Simulation summary

Calculations on the (11-20) surface of TiTaC (space group R3m) (4.6 Å film) with DFT (PBEsol) yield a vacuum work function of 3.5 eV. With PBE+D3(BJ), we obtain for the (100) surface of AuSn2Sb2 (space group Aea2) (13.1 Å film) a vacuum work function of 4.2 eV.